Task: estimate the r2SCAN+rVV10 result for niobium(V) oxynitride (NbON) (Pca2<sub>1</sub>).
Answer: G 115 GPa and Young's modulus of elasticity 297 GPa

Q: What does r2SCAN+U give for MgMnVF6 (P42nm)?
A: The G is 36 GPa and the Young's modulus of elasticity is 97 GPa.